Calculated properties

PBEsol (partly with r2SCAN force constants) + T-matrix gives the Pd(Si) defect in 4H-SiC (4H host, defect with net charge +2 on the hexagonal silicon lattice site) (remark: not checked against measurements; the defect's scattering is probably a little low; a charged defect's resonance can depend on the cell's size; from a small supercell, whose images affect the defect strongly) a lowest resonant phonon-scattering frequency (sharp or broad, from the scattering phase shifts) of 4.0 THz.